First-principles data

HfTiInAl (P4mm), neutral In vacancy, 32-atom cell, from the pure elements by PET-OMAD-S (machine-learned potential) => formation energy 2.1 eV
NaTl<sub>2</sub>BiI<sub>6</sub> (R3), Br<sub>I</sub> defect (site 1 of 2), 1-in-18 replacement by hybrid DFT (HSE06) => lattice constant a 8.506 Å, lattice constant c 21.45 Å, mean distance from the doped site to its 4 nearest neighbours 3.177 Å, change in volume per atom -0.950 %
InAl<sub>4</sub>P<sub>5</sub>(100) slab (I-4), 8.8 Å thick by DFT-PBEsol => surface energy 1.6 J/m2
Zr6AuSn (Pm-3), Bi substituting for Sn, 1 in 4 by DFT (r2SCAN) => lattice constant a 5.572 Å, mean distance from the doped site to its 12 nearest neighbours 3.152 Å, change in volume per atom 0.497 %
Ag<sub>2</sub>Ga<sub>2</sub>S<sub>3</sub>Te (C2), P<sub>S</sub> defect (site 1 of 2), 1-in-12 replacement by DFT (LDA) (remark: doubtful) => net spin moment of the cell 0.313 μB, largest spin moment on one atom 0.097 μB
AgCd<sub>2</sub>GaS<sub>4</sub>(100) slab (I-42m), 8.6 Å thick by DFT (r2SCAN) => ionization potential 6.4 eV
Hf<sub>3</sub>S<sub>5</sub>Te (R3) by HSE06+D3 => computed band gap 1.5 eV
ordered HgS<sub>0.25</sub>Se<sub>0.25</sub>Te<sub>0.5</sub> (I-42m), neutral Hg antisite on the S site (Hg<sub>S</sub>), relative to the pure elements, supercell of 32 atoms by r2SCAN+D3(BJ) => formation energy 1.9 eV
K<sub>2</sub>HfTaO<sub>6</sub> (Fm-3m), Sr<sub>K</sub> defect, 1-in-8 replacement by r2SCAN+D3(BJ)-ATM => substitution energy -5.0 eV
tetragonal SrHfO<sub>3</sub> (I4/mcm), Cu<sub>Hf</sub> defect, 1-in-6 replacement by DFT (r2SCAN) (remark: doubtful) => substitution energy 11.4 eV
CoNi<sub>4</sub>(10-11) slab (R-3m), 6.3 Å thick by DFT (r2SCAN) => work function 4.6 eV
Au<sub>4</sub>Ag<sub>7</sub>Sb (C2/m), neutral V<sub>Ag</sub> defect (site 2 of 4), supercell of 36 atoms by DFT-PBEsol => density of states within about 0.4 eV of the Fermi level 0.264 states/eV per atom